First-principles data

the reaction cyclo[C(CH2CH3)CH2CH2CH2CH]* → cyclo[C(CH2CH3)CH2CH2CHCH]* + H* on Ru(10-15) was studied in harmonic transition-state theory on r2SCAN+rVV10//rev-vdW-DF2 (remark: the same calculation in rev-vdW-DF2 missed its lab check on barriers), where its log10 of the forward rate constant in s⁻¹ (200 °C) equals 11.8, its log10 of the forward rate constant in s⁻¹ (300 °C) equals 12.1, its log10 of the forward rate constant in s⁻¹ (400 °C) equals 12.3, its log10 of the backward rate constant in s⁻¹ (300 °C, per site at unit coverages) equals 6.7 and its log10 of the reaction probability per collision from the gas (300 °C) equals 0.0.
*CH2CO → *CH2C + *O over Mo(110) was studied in harmonic transition-state theory on rev-vdW-DF2 (remark: this method missed its lab check on barriers), where its log10 of the forward rate constant in s⁻¹ (200 °C) equals 8.7, its log10 of the forward rate constant in s⁻¹ (300 °C) equals 9.5, its log10 of the forward rate constant in s⁻¹ (400 °C) equals 10.1, its log10 of the backward rate constant in s⁻¹ (300 °C, per site at unit coverages) equals -5.0 and its log10 of the reaction probability per collision from the gas (300 °C) equals 0.0.
SiH2N(CH3)2* → N(CH3)2* + SiH2* on Si-terminated CoSi2(111) was studied in harmonic transition-state theory on RPBE//rev-vdW-DF2, where its log10 of the forward rate constant in s⁻¹ (200 °C) equals 5.7, its log10 of the forward rate constant in s⁻¹ (300 °C) equals 7.0, its log10 of the forward rate constant in s⁻¹ (400 °C) equals 8.0 and its log10 of the backward rate constant in s⁻¹ (300 °C, per site at unit coverages) equals 9.6.
*CH3CH2CHCH2 → *CH3CHCHCH2 + *H over Rh(111) was studied in harmonic transition-state theory on rev-vdW-DF2 (remark: this method missed its lab check on barriers), where its log10 of the forward rate constant in s⁻¹ (200 °C) equals 10.4, its log10 of the forward rate constant in s⁻¹ (300 °C) equals 10.8, its log10 of the forward rate constant in s⁻¹ (400 °C) equals 11.1, its log10 of the backward rate constant in s⁻¹ (300 °C, per site at unit coverages) equals 6.1 and its log10 of the reaction probability per collision from the gas (300 °C) equals 0.0.
Within harmonic transition-state theory on RPBE//rev-vdW-DF2, C2H5* → CH3CH* + H* on N/Ti-terminated TiN(100) is found to have a log10 of the forward rate constant in s⁻¹ (200 °C) of -10.3, a log10 of the forward rate constant in s⁻¹ (300 °C) of -6.4, a log10 of the forward rate constant in s⁻¹ (400 °C) of -3.6 and a log10 of the backward rate constant in s⁻¹ (300 °C, per site at unit coverages) of 8.1.
Within harmonic transition-state theory on RPBE//rev-vdW-DF2, the reaction Ir(cyclo[CCH2CH2CHCHCH2CH2CH])(EtCp)* → Ir(EtCp)* + cyclo[CCH2CH2CHCHCH2CH2CH]* on Ir(211) (remark: the barrier may be far too high, as the path may not begin at the reactant's lowest pose; only an estimate, as no saddle converged) is found to have a log10 of the forward rate constant in s⁻¹ (200 °C) of -1.0, a log10 of the forward rate constant in s⁻¹ (300 °C) of 1.9, a log10 of the forward rate constant in s⁻¹ (400 °C) of 3.9 and a log10 of the backward rate constant in s⁻¹ (300 °C, per site at unit coverages) of -5.7.
splitting of SiH3N(CH3)2* into N(CH3)2* + SiH3* on the mixed cobalt/silicon-terminated CoSi(100) surface was studied in harmonic transition-state theory on rev-vdW-DF2 (remark: this method missed its lab check on barriers; it probably has a faster way to split), where its log10 of the forward rate constant in s⁻¹ (200 °C) equals 2.3, its log10 of the forward rate constant in s⁻¹ (300 °C) equals 4.2, its log10 of the forward rate constant in s⁻¹ (400 °C) equals 5.5, its log10 of the backward rate constant in s⁻¹ (300 °C, per site at unit coverages) equals 3.9 and its log10 of the reaction probability per collision from the gas (300 °C) equals 0.0.
the reaction PF2* → PF* + F* on Si-terminated IrSi(011) (axes b < a < c) was studied in harmonic transition-state theory on optB88-vdW//rev-vdW-DF2 (remark: the same calculation in rev-vdW-DF2 missed its lab check on barriers), where its log10 of the forward rate constant in s⁻¹ (200 °C) equals 8.8, its log10 of the forward rate constant in s⁻¹ (300 °C) equals 9.5, its log10 of the forward rate constant in s⁻¹ (400 °C) equals 10.0 and its log10 of the backward rate constant in s⁻¹ (300 °C, per site at unit coverages) equals 0.9.